First-principles data

1. BN (#216), copper dopant on a boron site, charge 0, spin 1, about C2v symmetry, nucleus: N with 4 B at 1.55 to 1.57 Å, 3.98 Å from the atom with the most spin, mean of 2 alike: HSE smallest-magnitude principal value of the ¹⁴N hyperfine tensor 1.64 MHz, ¹⁴N HFC principal value A_ii (second largest in magnitude) 1.65 MHz, largest-magnitude principal value of the ¹⁴N hyperfine tensor 4.19 MHz, core contribution to A_iso(¹⁴N) -0.73 MHz
2. aluminum nitride, (Be_{Al}–Si_{Al}) defect complex, charge +1, spin 1/2, about Cs symmetry, nucleus: N with 4 Al at 1.89 to 1.90 Å, 2.89 Å from the atom with the most spin, mean of 2 alike: HSE smallest-magnitude principal value of the ¹⁴N hyperfine tensor 1.00 MHz, ¹⁴N HFC principal value A_ii (second largest in magnitude) 1.04 MHz, largest-magnitude principal value of the ¹⁴N hyperfine tensor 8.46 MHz, core contribution to A_iso(¹⁴N) -2.31 MHz
3. gallium nitride, (Cd_{Ga}–Fe_{Ga}) defect complex, charge -1, spin 5/2, about Cs symmetry, nucleus: N with 1 Fe at 1.90 Å, 2 Ga at 1.90 Å and 1 Cd at 2.19 Å, 1.9 Å from the atom with the most spin: HSE smallest-magnitude principal value of the ¹⁴N hyperfine tensor 4.63 MHz, ¹⁴N HFC principal value A_ii (second largest in magnitude) 6.00 MHz, largest-magnitude principal value of the ¹⁴N hyperfine tensor 7.75 MHz, core contribution to A_iso(¹⁴N) -2.09 MHz
4. beta-silicon nitride, (Mg_{Si}–Si_{N}) defect complex, charge 0, spin 1/2, on the N site with 3 Si at a mean 1.73 Å, about Cs symmetry, nucleus: N with 3 Si at 1.75 to 1.87 Å and 1 Mg at 2.18 Å, 3.17 Å from the atom with the most spin: HSE smallest-magnitude principal value of the ¹⁴N hyperfine tensor 5.60 MHz, ¹⁴N HFC principal value A_ii (second largest in magnitude) 5.66 MHz, largest-magnitude principal value of the ¹⁴N hyperfine tensor 7.35 MHz, core contribution to A_iso(¹⁴N) -0.33 MHz
5. m-hafnia, (N_{O}–Nb_{Hf}) defect complex, charge -1, spin 1/2, on the O site with 4 Hf at a mean 2.20 Å, about C1 symmetry, nucleus: N with 1 Nb at 2.12 Å and 3 Hf at 2.12 to 2.17 Å, part of the defect, 2.12 Å from the atom with the most spin: HSE smallest-magnitude principal value of the ¹⁴N hyperfine tensor 0.69 MHz, ¹⁴N HFC principal value A_ii (second largest in magnitude) -3.18 MHz, largest-magnitude principal value of the ¹⁴N hyperfine tensor -3.51 MHz, core contribution to A_iso(¹⁴N) -0.13 MHz
6. bixbyite In2O3 (Ia-3), N on O's site next to Zn on In's site, charge +3, spin 1/2, on the In site with 6 O at a mean 2.19 Å, about C1 symmetry, nucleus: N with 2 O at 1.33 Å and 1 Zn at 1.93 Å, part of the defect and with the most spin: HSE smallest-magnitude principal value of the ¹⁴N hyperfine tensor 5.60 MHz, ¹⁴N HFC principal value A_ii (second largest in magnitude) 6.69 MHz, largest-magnitude principal value of the ¹⁴N hyperfine tensor 116 MHz, core contribution to A_iso(¹⁴N) -36.1 MHz
7. sinoite (disilicon dinitride oxide), (B_{Si}–N_{O}) defect complex, charge 0, spin 1, about C1 symmetry, nucleus: N with 1 B at 1.56 Å and 2 Si at 1.72 Å, 2.47 Å from the atom with the most spin: HSE smallest-magnitude principal value of the ¹⁴N hyperfine tensor 3.76 MHz, ¹⁴N HFC principal value A_ii (second largest in magnitude) 3.93 MHz, largest-magnitude principal value of the ¹⁴N hyperfine tensor 11.1 MHz, core contribution to A_iso(¹⁴N) -2.28 MHz
8. diamond cubic Si (Fd-3m), N on Si's site next to Se on Si's site, charge 0, spin 1/2, about C3v symmetry, nucleus: N with 3 Si at 1.83 Å, part of the defect, 4.56 Å from the atom with the most spin: HSE (remark: the cell is far too small for this state; sensitive to the k-mesh) smallest-magnitude principal value of the ¹⁴N hyperfine tensor 22.6 MHz, ¹⁴N HFC principal value A_ii (second largest in magnitude) 22.6 MHz, largest-magnitude principal value of the ¹⁴N hyperfine tensor 23.9 MHz, core contribution to A_iso(¹⁴N) 0.28 MHz